First-principles data

formula, method, remark, result
single W atom adsorbed on a suspended 2H-MoSe2 monolayer, HSE06, "the same atoms are lower as another defect; such sites, shapes and spins missed their lab check", "z(W) − z(outer atomic plane), charge state q = +1 0.03 Å; Bader charge of the W atom in charge state +1 0.80 e; W–Mo bond length to the nearest neighbor (q = 0) 2.30 Å; Bader charge of the W atom in charge state 0 0.78 e; total spin magnetization for charge state -1 1 μ_B; W–Mo bond length to the nearest neighbor (q = -1) 2.27 Å"
single W atom adsorbed on a suspended 2H-MoTe2 monolayer, HSE06, "the same atoms are lower as another defect; such sites, shapes and spins missed their lab check", "z(W) − z(outer atomic plane), charge state q = 0 1.70 Å; Bader charge of the W atom in charge state 0 0.28 e; W–Te bond length to the nearest neighbor (q = -1) 2.70 Å; z(W) − z(outer atomic plane), charge state q = -1 1.61 Å; Bader charge of the W atom in charge state -1 0.25 e"